DFT results

K3P [P63/mmc, no. 194], +1.2% biaxial strain in the (0001) plane by PET-OMat-S (machine-learned potential) -> energy relative to the unstrained cell 1.094 meV/atom, mean in-plane stress, positive in tension 0.393 GPa
ordered Hg0.4Zn0.6Se0.8Te0.2 [R3m, no. 160], +1% biaxial strain in the (0001) plane by BEEF-vdW -> energy relative to the unstrained cell 1.217 meV/atom, mean in-plane stress, positive in tension 0.767 GPa
ScInS3 [P21/m], -0.75% uniaxial strain along [010] by PET-OMat-S+D3(BJ) (machine-learned potential) -> energy relative to the unstrained cell 0.330 meV/atom, uniaxial stress, positive in tension -0.617 GPa
Mg2OS [Pmmn, no. 59], +0.8% biaxial strain in the (001) plane by PET-OMat-S (machine-learned potential) -> energy relative to the unstrained cell 1.097 meV/atom, mean in-plane stress, positive in tension 1.525 GPa